{"formula": "tetragonal CaPtSiGe2(1 0 0) slab", "sg": "I4mm", "case": "d_slab = 4.4 Å", "xc": "DFT-r2SCAN", "density of states within about 0.2 eV of the Fermi level [states/eV per atom]": 0.657}
{"formula": "Cs2ThI6", "case": "(111) thin film, slab thickness of about 14 Å, indexed in the ordered cell, I atoms nearest the surface replaced with Cl", "xc": "DFT-r2SCAN", "electron affinity [eV]": 2.07}
{"formula": "monoclinic V2OF4", "sg": "C2/c", "xc": "DFT-PBEsol", "remark": "doubtful", "hole mass (harmonic mean over directions) [m_e]": 7.717}
{"formula": "monoclinic K2MgGeS4(1 0 0) slab", "sg": "C2", "case": "d_slab = 7.1 Å", "xc": "DFT-r2SCAN", "electron affinity [eV]": 1.63}
{"formula": "orthorhombic Mg2GeSiN4", "sg": "Pmn21", "xc": "DFT-PBEsol", "remark": "doubtful", "hole mass (harmonic mean over directions) [m_e]": 1.373}
{"formula": "trigonal PtCu2(11-20) slab", "sg": "P-3m1", "case": "d_slab = 8.0 Å", "xc": "DFT-HSE06", "work function [eV]": 4.63}
{"formula": "tetragonal Pt3NiAl4", "sg": "P4/mmm", "case": "neutral missing Ni atom, 32 atoms per supercell", "xc": "DFT-r2SCAN", "mean outward shift of the defect site's first shell of neighbours [Å]": -0.032, "largest shift of a host atom [Å]": 0.076}
{"formula": "orthorhombic Ca4Al3Si", "sg": "Pmm2", "case": "As substitutional on Si, 1 in every 4 substituted", "xc": "DFT-HSE06", "substitution energy [eV]": -1.38}
{"formula": "monoclinic Y4HfZrAs5P", "sg": "Cm", "xc": "DFT-r2SCAN", "density [g/cm³]": 6.334, "mean distance to the nearest neighbour [Å]": 2.784, "lattice constant a [Å]": 20.84, "lattice constant b [Å]": 3.983, "lattice constant c [Å]": 6.900, "β of the conventional cell [°]": 109.3}
{"formula": "monoclinic HfSe3", "sg": "P21/m", "case": "Pd substitutional on Se (site 3 of 3), 1 in every 24 substituted", "xc": "N12", "remark": "doubtful: it includes the strain energy of another functional's geometry", "substitution energy [eV]": 1.97}
{"formula": "monoclinic NiPtBi2O8", "sg": "P2/m", "case": "Sn substitutional on Bi, 1 in every 4 substituted", "xc": "DFT-r2SCAN", "density of states within about 0.4 eV of the Fermi level [states/eV per atom]": 0.302, "spin polarisation near the Fermi level [%]": 10.70, "net spin moment of the cell [μB]": 3.228, "largest spin moment on one atom [μB]": 1.342}
{"formula": "NbSn3S8", "case": "neutral Nb-on-Sn antisite defect (site 1 of 2) in a sheet, supercell size: 36 atoms, reference: pure elements", "xc": "SOGGA", "remark": "doubtful: it includes the strain energy of another functional's geometry", "defect formation energy [eV]": -1.66}
{"formula": "Ta2Nb2TiC5", "sg": "R3m", "case": "Zr substituting for Nb (site 2 of 2), 1 in 8", "xc": "DFT-PBEsol", "density of states within about 0.4 eV of the Fermi level [states/eV per atom]": 0.319}
{"formula": "CdZnS2", "sg": "Pmc21", "case": "(010) surface, 6.9 Å film", "xc": "PET-OMat-S (machine-learned potential)", "surface energy [J/m²]": 0.34}
{"formula": "monoclinic Sb2SeTe2", "sg": "P21/m", "xc": "rVV10", "calculated gap between filled and empty levels [eV]": 0.037}
{"formula": "tetragonal Co2B", "sg": "I4/mcm", "case": "F substitutional on B, 1 in every 8 substituted", "xc": "DFT-r2SCAN", "substitution energy [eV]": 1.94}